| crystal | system | functional | remark | initial-state Zn 1s core-level binding energy shift relative to the Zn average in the defect-free film [eV] | Zn 1s binding energy shift in the initial-state approximation, relative to the same atom without the defect [eV] |
|---|---|---|---|---|---|
| InGaZnO4 (amorphous, quench rate = 3 K/ps) | Zn atom (bonded to 4 O; 2.54 Å from the defect) at interstitial H (charge -1; as a hydroxyl; nearest metals Ga at 2.4 Å, Ga at 2.5 Å, Zn at 2.5 Å, Ga at 2.6 Å and In at 2.7 Å) | DFT-r2SCAN | not checked against measurements; a learned potential made the glass; metals trap two of the electrons, and in HSE06 such forms are almost never as stable as charge +1; includes a lasting rearrangement of the glass; without the cell's charged background, about 0.2 eV higher per unit of positive charge; with the core hole its sign may differ | 0.21 | 0.28 |